Task: estimate the r2SCAN + spin-orbit coupling result for holes in Ca4YO(BO3)3 (Cm).
Answer: S (300 K, doping 1e+18 cm⁻³) 683 uV/K, S (300 K, doping 1e+19 cm⁻³) 485 uV/K, S (300 K, doping 1e+20 cm⁻³) 291 uV/K and S (300 K, doping 1e+21 cm⁻³) 116 uV/K

Task: estimate the r2SCAN + spin-orbit coupling result for CB electrons in NdRh3C (Pm-3m) (remark: The undoped crystal's own electrons and holes change the coefficient by 10 μV/K or more up to 10²¹ per cm³ at 300 K, up to 10²¹ at 600 K and up to 10²¹ at 900 K, and the second set's often at heavier doping and lower temperature too. Those values hang on the overlap, and on giving electrons and holes the same relaxation time. r2SCAN can close a real gap. In the DFT code and without spin-orbit coupling, HSE06 gives these bands no gap).
Answer: S (300 K, doping 1e+18 cm⁻³) -7 uV/K, S (300 K, doping 1e+19 cm⁻³) -7 uV/K, S (300 K, doping 1e+20 cm⁻³) -7 uV/K and S (300 K, doping 1e+21 cm⁻³) -7 uV/K

Task: estimate the HSE06 + spin-orbit coupling result for CB electrons in ScTaCo2Sb2 (Pmn21).
Answer: S (300 K, doping 1e+18 cm⁻³) -588 uV/K, S (300 K, doping 1e+19 cm⁻³) -393 uV/K, S (300 K, doping 1e+20 cm⁻³) -217 uV/K and S (300 K, doping 1e+21 cm⁻³) -79 uV/K

Task: estimate the r2SCAN + spin-orbit coupling result for CB electrons in C4H6ClLiO6 (P-1) (remark: The electrons are so heavy that they may hop rather than move in bands, which the calculation assumes).
Answer: S (300 K, doping 1e+18 cm⁻³) -720 uV/K, S (300 K, doping 1e+19 cm⁻³) -522 uV/K, S (300 K, doping 1e+20 cm⁻³) -324 uV/K and S (300 K, doping 1e+21 cm⁻³) -136 uV/K

Task: estimate the HSE06 + spin-orbit coupling result for CB electrons in KCuZrSe3 (Cmcm).
Answer: S (300 K, doping 1e+18 cm⁻³) -599 uV/K, S (300 K, doping 1e+19 cm⁻³) -402 uV/K, S (300 K, doping 1e+20 cm⁻³) -212 uV/K and S (300 K, doping 1e+21 cm⁻³) -55 uV/K

Task: estimate the HSE06 + spin-orbit coupling result for CB electrons in Sr2LaNbO6 (P21/c).
Answer: S (300 K, doping 1e+18 cm⁻³) -486 uV/K, S (300 K, doping 1e+19 cm⁻³) -292 uV/K, S (300 K, doping 1e+20 cm⁻³) -134 uV/K and S (300 K, doping 1e+21 cm⁻³) -87 uV/K

Task: estimate the HSE06 + spin-orbit coupling result for CB electrons in Ag2HgGeSe2S2 (Fmm2).
Answer: S (300 K, doping 1e+18 cm⁻³) -222 uV/K, S (300 K, doping 1e+19 cm⁻³) -77 uV/K and S (300 K, doping 1e+20 cm⁻³) -23 uV/K

Task: estimate the r2SCAN + spin-orbit coupling result for holes in the valence band of Cu2SnTe3 (Imm2) (remark: The undoped crystal's own electrons and holes change the coefficient by 10 μV/K or more up to 10²⁰ per cm³ at 300 K, up to 10²⁰ at 600 K and up to 10²¹ at 900 K, and the second set's often at heavier doping and lower temperature too. Those values, of which some even have their sign reversed, hang on the overlap, and on giving electrons and holes the same relaxation time. r2SCAN can close a real gap. HSE06 gives these bands no gap).
Answer: S (300 K, doping 1e+18 cm⁻³) 1 uV/K, S (300 K, doping 1e+19 cm⁻³) 1 uV/K, S (300 K, doping 1e+20 cm⁻³) 10 uV/K and S (300 K, doping 1e+21 cm⁻³) 31 uV/K